Calculated properties

formula  symmetry  method  result
orthorhombic Hf2Ni2Al  Cmmm  r2SCAN meta-GGA  Hf 5d PDOS at E_F (states/eV/Hf atom) 0.81; Ni 3d PDOS at E_F (states/eV/Ni atom) 0.33; Al 3p PDOS at E_F (states/eV/Al atom) 0.40
orthorhombic DyPtGa  Pnma  r2SCAN meta-GGA  Dy 5d PDOS at E_F (states/eV/Dy atom) 0.54; Pt 5d PDOS at E_F (states/eV/Pt atom) 0.20; Ga 4s PDOS at E_F (states/eV/Ga atom) 0.043; Ga 4p PDOS at E_F (states/eV/Ga atom) 0.54
triclinic MgW4O12  P1  r2SCAN+U  W 5d PDOS at E_F (states/eV/W atom) 0.31; O 2p PDOS at E_F (states/eV/O atom) 0.025
trigonal Ba2Ni4InSn  P-3m1  r2SCAN meta-GGA  Ba 5d PDOS at E_F (states/eV/Ba atom) 0.39; Ni 3d PDOS at E_F (states/eV/Ni atom) 0.73; In 5s PDOS at E_F (states/eV/In atom) 0.041; In 5p PDOS at E_F (states/eV/In atom) 0.55; Sn 5s PDOS at E_F (states/eV/Sn atom) 0.023; Sn 5p PDOS at E_F (states/eV/Sn atom) 0.61
cubic Ni2PtSe4  Fd-3m  r2SCAN meta-GGA  Ni 3d PDOS at E_F (states/eV/Ni atom) 0.55; Pt 5d PDOS at E_F (states/eV/Pt atom) 0.45; Se 4p PDOS at E_F (states/eV/Se atom) 0.38
rhombohedral GeSe  R-3m  r2SCAN+rVV10  Ge 4s PDOS at E_F (states/eV/Ge atom) 0.012; Ge 4p PDOS at E_F (states/eV/Ge atom) 0.014; Se 4p PDOS at E_F (states/eV/Se atom) 0.023
Ca3YMn4O12  Pm  r2SCAN+U  Ca 3d PDOS at E_F (states/eV/Ca atom) 0.006; Y 4d PDOS at E_F (states/eV/Y atom) 0.010; Mn 3d PDOS at E_F (states/eV/Mn atom) 0.31; O 2p PDOS at E_F (states/eV/O atom) 0.069
BaAgSn2  Cmcm  r2SCAN meta-GGA  Ba 5d PDOS at E_F (states/eV/Ba atom) 0.38; Ag 4d PDOS at E_F (states/eV/Ag atom) 0.067; Sn 5s PDOS at E_F (states/eV/Sn atom) 0.038; Sn 5p PDOS at E_F (states/eV/Sn atom) 0.40